DFT results

Calculations on MgAu2C2 in P-3m1 with PET-OMat-S (machine-learned potential) yield a mean atomic volume of 14.3 Å3/atom.

Calculations on Cs2FCl in P4/mbm (fixed Cs2FBr cell) with DFT-PBEsol (remark: without LO-TO splitting) yield an ω_max(Γ) of 201 cm-1.

Calculations on LiLaCdAs2 in Pmmm (at 5 GPa) with SevenNet-0 (machine-learned potential) (remark: doubtful: it relaxed to a cell whose proportions differ from the given one's by over 8%) yield a mean atomic volume of 20.9 Å3/atom.

Calculations on Ti5Nb5Ge6 in Amm2 with DFT-PBEsol yield a mean atomic volume of 16.4 Å3/atom.

Calculations on HfZrNb2O8 in Pmm2 (biaxially strained by +2.25% in the (001) plane, cell otherwise fixed) with DFT-r2SCAN (remark: doubtful: the average over energy may be far from the value at the Fermi level itself, and can even change the other way) yield a density of states within about 0.4 eV of the Fermi energy of 0.494 states/eV per atom.

Calculations on Sc2PBr in P4/mmm (at 4 GPa) with DFT-PBEsol yield a mean atomic volume of 17.3 Å3/atom.

With mBJ, we obtain for Mg2Cd3SeTe4 in R3m a hole conductivity effective mass (directional harmonic mean) of 0.456 m_e.

With DFT-r2SCAN, we obtain for ordered W0.5Mo0.5O3 in P4mm (remark: doubtful) an average electron effective mass of 0.26 m_e.